CuZnAs in P63mc was studied in HSEsol, where its average volume per atom equals 17.5 Å3/atom.
Within optB88-vdW, HfTeS₄ in #12 is found to have an average volume per atom of 23.8 Å3/atom.
Li₄CaAs₂ in #166 was studied in PBEsol, where its average volume per atom equals 17.6 Å3/atom.
Within HSE06, LuCuO₂ in #166 is found to have an average volume per atom of 14.7 Å3/atom.